single Pt atom adsorbed on a suspended 2H-MoS₂ monolayer by HSE06 hybrid DFT (remark: a hybrid suits the metal reservoir poorly; not checked against measurements) → neutral defect formation energy referenced to fcc Pt 2.61 eV
Sn on S's site in free-standing monolayer 2H-WS2 by r²SCAN+rVV10 (remark: a lower bound, as the guest's own compounds aren't counted; not checked against measurements) → neutral defect formation energy under W-rich conditions, with μ_Sn referenced to α-Sn 2.20 eV, neutral defect formation energy under S-rich conditions, with μ_Sn referenced to α-Sn 3.48 eV
Rh substituting for Mo in free-standing monolayer 2H-MoSe₂ by r²SCAN+rVV10 (remark: a lower bound, as the guest's own compounds aren't counted; not checked against measurements) → formation energy of the neutral defect under Mo-rich conditions, with μ_Rh referenced to fcc Rh 3.03 eV, formation energy of the neutral defect under Se-rich conditions, with μ_Rh referenced to fcc Rh 0.98 eV
isolated Sb adatom on free-standing single-layer antimonene (β phase) by r²SCAN+rVV10 (remark: depends on the cell's size; not checked against measurements) → ΔEf (q = 0, solid Sb reference) 1.38 eV, formation energy when neutral (with Sb from the monolayer itself) 1.19 eV
S adatom defect in free-standing monolayer TiS₃ by r²SCAN+rVV10 (remark: depends on the cell's size; not checked against measurements) → neutral formation energy referenced to α-S 1.25 eV, E^f(q = 0) at the Ti-rich limit 2.74 eV, E^f(q = 0) at the S-rich limit 1.25 eV
Te on S's site in free-standing monolayer GaS by rev-vdW-DF2 (remark: a lower bound, as the guest's own compounds aren't counted; not checked against measurements) → zero-charge defect formation energy, gallium-rich growth conditions, solid Te as reference phase -0.38 eV, zero-charge defect formation energy, sulfur-rich growth conditions, solid Te as reference phase 0.90 eV
Zr on W's site beside O on Se's site in free-standing monolayer 2H-WSe2 by rev-vdW-DF2 (remark: a lower bound, as the guest's own compounds aren't counted; not checked against measurements) → neutral defect formation energy under W-rich conditions, with Zr referenced to hcp Zr and O to O₂ gas -4.00 eV, neutral defect formation energy under Se-rich conditions, with Zr referenced to hcp Zr and O to O₂ gas -4.74 eV
substitutional H on the Se site in freestanding InSe monolayer by rev-vdW-DF2 (remark: not checked against measurements) → uncharged-defect formation energy (μ from H₂ gas and solid Se) 2.60 eV
an adatom of In on free-standing monolayer 1T-SnS2 by r²SCAN+rVV10 (remark: depends on the cell's size; not checked against measurements) → ΔEf (q = 0, solid In reference) 0.27 eV
Co interstitial within a freestanding 1T-PtSe₂ monolayer by rev-vdW-DF2 (remark: depends on the cell's size; not checked against measurements) → E_f (q = 0) vs. hcp Co 2.20 eV
niobium substituting for tungsten in a free-standing 2H Janus WSSe single layer by r²SCAN+rVV10 (remark: not checked against measurements) → charge-neutral formation energy with respect to bcc niobium and bcc tungsten -0.80 eV
CH on S's site in free-standing monolayer 1T-HfS2 by r²SCAN+rVV10 (remark: depends on the cell's size; a lower bound, as the guest's own compounds aren't counted; not checked against measurements) → neutral formation energy, Hf-rich, with C from graphite and H from H₂ gas 1.33 eV, neutral formation energy, S-rich, with C from graphite and H from H₂ gas 3.94 eV